At the r2SCAN level, manganese nickel germanide (MnNi3Ge2) (P63/mmc) shows a crystallographic density Dx of 8.41 g/cm³, an energy above the convex hull of competing phases of 29 meV/atom, a cohesive energy Ec of 4.43 eV per atom and a Fermi-level density of states of 0.56 per eV per atom.
At the r2SCAN level, HfBi intermetallic (Cmcm) shows a crystallographic density Dx of 13.06 g/cm³, an energy above the convex hull of competing phases of -10 meV/atom, a cohesive energy Ec of 4.57 eV per atom and a Fermi-level density of states of 0.49 per eV per atom.
At the r2SCAN level, CaMg3Cu (Cmmm) shows a crystallographic density Dx of 2.57 g/cm³, an energy above the convex hull of competing phases of 27 meV/atom, a cohesive energy Ec of 2.32 eV per atom and a Fermi-level density of states of 0.45 per eV per atom.
At the HSEsol level, gallium aluminum lead antimonide (Ga7Al8PbSb16) (P1) shows a crystallographic density Dx of 5.10 g/cm³ and an energy above the convex hull of competing phases of 36 meV/atom.
According to HSE06, lanthanum gallium chromium oxide (La8Ga7CrO24) (P-1) has a crystallographic density Dx of 7.16 g/cm³ and an energy above the convex hull of competing phases of 13 meV/atom.
According to r2SCAN+rVV10, bismuth antimonide (BiSb2) (P-3m1) has a crystallographic density Dx of 7.74 g/cm³, an energy above the convex hull of competing phases of 13 meV/atom, a cohesive energy Ec of 2.71 eV per atom and a Fermi-level density of states of 0.09 per eV per atom. In the lab, BiSb2 (R-3m) shows a density of 7.864 g/cm³ (282.85 K, specific gravity of Bi-Sb alloy).
According to r2SCAN+rVV10, La3ZnO (Imma) has a crystallographic density Dx of 6.66 g/cm³, an energy above the convex hull of competing phases of 14 meV/atom, a cohesive energy Ec of 4.82 eV per atom and a Fermi-level density of states of 0.62 per eV per atom.
At the r2SCAN level, ZrCo7Pd24 intermetallic (Pm-3m) shows a crystallographic density Dx of 10.93 g/cm³, an energy above the convex hull of competing phases of 47 meV/atom, a cohesive energy Ec of 4.38 eV per atom and a Fermi-level density of states of 0.78 per eV per atom.
At the r2SCAN+rVV10 level, 1T-Nb2CS2 (P-3m1) shows a crystallographic density Dx of 5.41 g/cm³, a cohesive energy Ec of 6.53 eV per atom and a Fermi-level density of states of 0.289 per eV per atom.
According to r2SCAN, NaAu9Zn3 intermetallic (C2/m) has a crystallographic density Dx of 14.37 g/cm³, an energy above the convex hull of competing phases of 8 meV/atom, a cohesive energy Ec of 2.97 eV per atom and a Fermi-level density of states of 0.25 per eV per atom.
At the r2SCAN level, nickel hafnium silicide (Ni2HfSi) (Pnma) shows a crystallographic density Dx of 10.07 g/cm³, an energy above the convex hull of competing phases of 47 meV/atom, a cohesive energy Ec of 5.84 eV per atom and a Fermi-level density of states of 0.45 per eV per atom.
According to r2SCAN, La5N4 (Immm) has a crystallographic density Dx of 6.68 g/cm³, an energy above the convex hull of competing phases of 21 meV/atom, a cohesive energy Ec of 5.67 eV per atom and a Fermi-level density of states of 0.40 per eV per atom.
At the r2SCAN level, Sc5Ti3N8 (R-3m) shows a crystallographic density Dx of 4.73 g/cm³, an energy above the convex hull of competing phases of 4 meV/atom, a cohesive energy Ec of 6.62 eV per atom and a Fermi-level density of states of 0.27 per eV per atom.
According to r2SCAN, Ti3Ni12Ga intermetallic (P-6m2) has a crystallographic density Dx of 8.43 g/cm³, an energy above the convex hull of competing phases of 10 meV/atom, a cohesive energy Ec of 4.96 eV per atom and a Fermi-level density of states of 0.52 per eV per atom.
According to r2SCAN+rVV10, spinel Hf2CuS4 has a crystallographic density Dx of 6.71 g/cm³, an energy above the convex hull of competing phases of 25 meV/atom, a cohesive energy Ec of 5.78 eV per atom and a Fermi-level density of states of 0.34 per eV per atom.
At the r2SCAN+rVV10 level, InCdSbTe (Pmn21) shows a crystallographic density Dx of 5.71 g/cm³, an energy above the convex hull of competing phases of 15 meV/atom and a cohesive energy Ec of 2.66 eV per atom.
At the r2SCAN level, SrPd4Au8 intermetallic (I4/mmm) shows a crystallographic density Dx of 14.52 g/cm³, an energy above the convex hull of competing phases of 23 meV/atom, a cohesive energy Ec of 3.79 eV per atom and a Fermi-level density of states of 0.34 per eV per atom.
At the rev-vdW-DF2 level, cubic GeTe (Fm-3m) shows a crystallographic density Dx of 6.16 g/cm³ and an energy above the convex hull of competing phases of 15 meV/atom. Measurements on it find a density of 6.14 g/cm³ (halite).
At the r2SCAN level, Mo26V13C26Cl (R-3) (non-spin-polarized) shows a crystallographic density Dx of 7.94 g/cm³, a cohesive energy Ec of 6.34 eV per atom and a Fermi-level density of states of 0.467 per eV per atom.
According to r2SCAN+rVV10, rubidium bismuth chloride (RbBiCl4) (P2/c) has a crystallographic density Dx of 3.76 g/cm³, an energy above the convex hull of competing phases of 29 meV/atom and a cohesive energy Ec of 3.05 eV per atom.
At the PBEsol level, antiperovskite AlLa3N (Pm-3m) shows a crystallographic density Dx of 5.99 g/cm³, an energy above the convex hull of competing phases of -49 meV/atom and a Fermi-level density of states of 0.52 per eV per atom.
According to r2SCAN, Hf2TiNbO (P4/mmm) (no spin) has a crystallographic density Dx of 10.29 g/cm³, a cohesive energy Ec of 6.42 eV per atom and a Fermi-level density of states of 0.521 per eV per atom.
According to r2SCAN+rVV10, potassium aluminum antimonide (KAlSb4) (Pnma) has a crystallographic density Dx of 4.65 g/cm³, an energy above the convex hull of competing phases of -21 meV/atom and a cohesive energy Ec of 2.93 eV per atom.
At the r2SCAN level, sodium bismuth oxide (NaBi5O8) (P-1) shows a crystallographic density Dx of 7.89 g/cm³, an energy above the convex hull of competing phases of 11 meV/atom and a cohesive energy Ec of 3.84 eV per atom.